First-principles data

With r2SCAN meta-GGA, we obtain for rhombohedral Ca2Ag9Sn (R-3m) a Ca 3d PDOS at EF (states/eV/Ca atom) of 0.31, an Ag 4d PDOS at EF (states/eV/Ag atom) of 0.034, a Sn 5s PDOS at EF (states/eV/Sn atom) of 0.088 and a Sn 5p PDOS at EF (states/eV/Sn atom) of 0.59.

Calculations on cubic TmZn (Pm-3m) with r2SCAN meta-GGA yield a Tm 5d PDOS at EF (states/eV/Tm atom) of 1.14 and a Zn 3d PDOS at EF (states/eV/Zn atom) of 0.021.

With r2SCAN meta-GGA, we obtain for tetragonal ZrIrAl5 (P4/mmm) a Zr 4d PDOS at EF (states/eV/Zr atom) of 0.72, an Ir 5d PDOS at EF (states/eV/Ir atom) of 0.24 and an Al 3p PDOS at EF (states/eV/Al atom) of 0.18.

Calculations on Y3Rh4Zn (P4/mmm) with r2SCAN meta-GGA yield an Y 4d PDOS at EF (states/eV/Y atom) of 0.28, a Rh 4d PDOS at EF (states/eV/Rh atom) of 0.27 and a Zn 3d PDOS at EF (states/eV/Zn atom) of 0.007.

With r2SCAN meta-GGA, we obtain for tetragonal Ti4PdPt (P4/mmm) a Ti 3d PDOS at EF (states/eV/Ti atom) of 0.54, a Pd 4d PDOS at EF (states/eV/Pd atom) of 0.20 and a Pt 5d PDOS at EF (states/eV/Pt atom) of 0.23.

With r2SCAN meta-GGA, we obtain for Ba3Ag3Al8 (Immm) a Ba 5d PDOS at EF (states/eV/Ba atom) of 0.46, an Ag 4d PDOS at EF (states/eV/Ag atom) of 0.030 and an Al 3p PDOS at EF (states/eV/Al atom) of 0.22.

With r2SCAN meta-GGA, we obtain for cubic ScCoRuSi (F-43m) a Sc 3d PDOS at EF (states/eV/Sc atom) of 0.022, a Co 3d PDOS at EF (states/eV/Co atom) of 0.12, a Ru 4d PDOS at EF (states/eV/Ru atom) of 0.078 and a Si 3p PDOS at EF (states/eV/Si atom) of 0.010.

Calculations on L12 Pt3Ga (Pm-3m) with r2SCAN meta-GGA yield a Pt 5d PDOS at EF (states/eV/Pt atom) of 0.78, a Ga 4s PDOS at EF (states/eV/Ga atom) of 0.14 and a Ga 4p PDOS at EF (states/eV/Ga atom) of 0.13.